DFT results

| formula | space group | system | method | remark | result |
|---|---|---|---|---|---|
| SrAl2O(BO3)2 | No. 167 | - | DFT-r2SCAN | - | phonon cut-off frequency ν_max 1406 cm-1; highest longitudinal-optic mode frequency at the Brillouin zone centre 1406 cm-1; average phonon wavenumber 539 cm-1; Debye temperature from the mean phonon frequency 1034 K; largest gap in the vibrational density of states (VDOS) 254 cm-1; ZPE 100.2 meV atom⁻¹ |
| LiH2PO2 | C2/m | electrons | HSE06 + SOC | - | thermopower at 300 K for a doping level of 1e+18 cm⁻³ -544 uV/K; thermopower at 300 K for a doping level of 1e+19 cm⁻³ -350 uV/K; thermopower at 300 K for a doping level of 1e+20 cm⁻³ -182 uV/K; thermopower at 300 K for a doping level of 1e+21 cm⁻³ -62 uV/K |
| orthorhombic YMnO3 | - | temp. 600 K | r²SCAN+U | - | 100 × F_cubic/F_harmonic at classical thermal displacements 21; four-phonon scattering as a percentage of all scattering of heat-carrying phonons 10; Wigner coherence term as a percentage of total κL 23 |
| Cu3VTe2Se2 | No. 35 | - | r²SCAN + SOC | The undoped crystal's own electrons and holes change the coefficient by 10 μV/K or more up to 10¹⁸ per cm³ at 600 K and up to 10¹⁹ at 900 K, and the second set's often at heavier doping and lower temperature too. Those values hang on the gap, and on giving electrons and holes the same relaxation time. r2SCAN usually makes a gap too narrow | undoped electrical conductivity over relaxation time at 600 K 0.014 ×10¹⁸ per Ω m s; undoped electrical conductivity over relaxation time at 900 K 0.22 ×10¹⁸ per Ω m s |